Simulation summary

a-InGaZnO$_4$ (cooling rate 3 K/ps), O atom (bonded to 1 In, 1 Ga and 2 Zn; 3.11 Å from the defect) at interstitial H (charge -1; as a hydroxyl; nearest metals Ga at 2.4 Å, In at 2.6 Å, Ga at 2.7 Å, Ga at 2.9 Å and Zn at 3.1 Å); LAK on r2SCAN geometries (remark: such values missed their lab check; a learned potential made the glass; metals trap two of the electrons, and in HSE06 such forms are almost never as stable as charge +1; the sign means little, as η is near 1); quadrupole coupling C_Q of ¹⁷O: -1.94 MHz